Simulation summary

[r2SCAN molecular dynamics] Si(100)-(2×1), with one Br on each dimer atom, one impact of a neutral 25 eV Ar atom, incident along the normal, aimed at a point 0.1 Å from the highest Si atom, on a line that passes 0.77 Å from Br 2.1 Å above the top and 0.10 Å from Si at the top, slab at 0 K, depths below the host's highest atom, negative above it (remark: one trajectory, not a mean): depth coordinate of the projectile at time 39.3 fs = -3.12 Å, depth coordinate of the projectile at time 50.3 fs = -3.17 Å, depth coordinate of the projectile at time 67 fs = -3.61 Å, depth coordinate of the projectile at time 81.9 fs = -4.21 Å, depth coordinate of the projectile at time 95.2 fs = -4.77 Å, depth coordinate of the projectile at time 108.8 fs = -5.35 Å
[r2SCAN molecular dynamics] bare W(100), one impact of a neutral 8 eV He atom, incident along the normal, on a line that passes 1.81 Å from W at the top and 1.89 Å from W at the top, slab at 0 K, depths below the host's highest atom, negative above it (remark: one trajectory, not a mean): depth coordinate of the projectile at time 26.5 fs = 0.85 Å, depth coordinate of the projectile at time 33.8 fs = 1.01 Å, depth coordinate of the projectile at time 45.9 fs = 0.31 Å, depth coordinate of the projectile at time 55.9 fs = -0.90 Å, depth coordinate of the projectile at time 60 fs = -1.53 Å, depth coordinate of the projectile at time 67.7 fs = -2.80 Å
[r2SCAN molecular dynamics] bare Pt(111), one impact of a neutral 4 eV Xe atom, incident at 45° from the normal, on a line that passes 1.34 Å from Pt at the top and 1.03 Å from Pt at the top, slab at 0 K, depths below the host's highest atom, negative above it (remark: one trajectory, not a mean): depth coordinate of the projectile at time 1.3 fs = -4.39 Å, depth coordinate of the projectile at time 27.2 fs = -3.93 Å, depth coordinate of the projectile at time 53.6 fs = -3.47 Å, depth coordinate of the projectile at time 80 fs = -3.00 Å, depth coordinate of the projectile at time 107 fs = -2.55 Å, depth coordinate of the projectile at time 136.1 fs = -2.14 Å
[r2SCAN molecular dynamics] graphite cut parallel to the (0001) plane, one impact of a neutral 14 eV Ar atom, approach at 45° from perpendicular, extrapolated incoming path passing two first-layer C atoms at 1.47 and 0.92 Å, target temperature 0 K, depth increasing inward from the highest host atom (remark: one trajectory, not a mean): depth coordinate of the projectile at time 1.3 fs = -3.41 Å, depth coordinate of the projectile at time 9.2 fs = -2.95 Å, depth coordinate of the projectile at time 17.2 fs = -2.50 Å, depth coordinate of the projectile at time 25.4 fs = -2.07 Å, depth coordinate of the projectile at time 34.8 fs = -1.72 Å, depth coordinate of the projectile at time 46.1 fs = -1.63 Å